DFT results

When the reaction Ti(N(CH3)2)(NH)* → Ti(HN(CH3)2)N* on N/Ti-terminated TiN(100) is calculated with rev-vdW-DF2, the nitrogen-hydrogen distance in the activated complex (bond being broken) is 1.33 Å, the nitrogen-hydrogen distance in the activated complex (bond being formed) is 1.40 Å, the abs(ν_imag) at the TS, rigid slab is 1497 cm⁻¹, the net QTAIM charge on the adsorbate in the transition state is -0.12 e and the ZPE correction to Ea,fwd is -0.08 eV.